hybrid DFT (HSE06) gives a W vacancy (V(W)) in 2H-tungsten disulfide [#194] (net spin moment: 0 μB for charge 0, 1 μB for charge -1) a configuration coordinate displacement ΔQ for the 0/-1 transition of 1.67 amu^½ Å and a maximum ionic displacement between the 0 and -1 charge states of 0.07 Å.